Calculated properties

gaseous AsMe2(SiMe3), name: dimethyl(trimethylsilyl)arsine by ωB97X-D3(BJ) → Hirshfeld charge on As 0.04 e, net Hirshfeld charge of each methyl (CH3) ligand -0.04 e, Hirshfeld charge on the SiMe3 ligand 0.05 e